Within DFT-LDA, a two-dimensional (2D) nanosheet of W2S3Se [#7] (1L) (remark: doubtful) is found to have a CBM depth below vacuum of 3.50 eV.